DFT results

PKU-5 (Al4B6O15) was studied in r2SCAN, where its bulk modulus B0 equals 113 GPa.
Within r2SCAN+U+rVV10, MnH4P2O6 in C2/c is found to have an E_exfol of 12.5 meV/Å^2.
Ni4Zn3Ge in C2/m was studied in r2SCAN, where its atomic volume equals 12 A^3/atom.
Within r2SCAN, strontium rhodium oxide (Sr3Rh8O16) in Pmm2, #25 is found to have an atomic volume of 14 A^3/atom.
Within r2SCAN+rVV10, barium copper titanium sulfide (BaCu2TiS4) in P222_1, #17 is found to have a modulus of rigidity of 22 GPa and a modulus of elasticity in tension of 58 GPa.
Within r2SCAN+U+rVV10, NiCrO4 (nickel(II) chromate) in Cmcm, #63 is found to have a bulk modulus B0 of 89 GPa.
K2GeP2 in Ibam was studied in r2SCAN+rVV10, where its atomic volume equals 28 A^3/atom.
Within r2SCAN, LiB (lithium monoboride) in P6_3/mmc, #194 is found to have an atomic volume of 11 A^3/atom.
Within r2SCAN, Sc4NbC4 in C2/m is found to have a modulus of rigidity of 108 GPa and a modulus of elasticity in tension of 263 GPa.
Within r2SCAN+rVV10, Sr3Cd2As2Se2 in R-3m is found to have a ρ_calc of 5.31 g/cm^3, a signed distance to the hull of all other phases (positive above) of 2 meV/atom and an E_coh of 3.72 eV atom⁻¹.
niobium tungsten oxide (Nb4WO13) in P1, #1 (compare: mixture) was studied in RPBE, where its bandgap computed using the RPBE functional equals 2.06 eV.
Within HSE06, CuPSe2 in Pbcn, #60 is found to have a calculated minimum direct band gap of 1.65 eV and a calculated E_gap with SO coupling of 1.22 eV.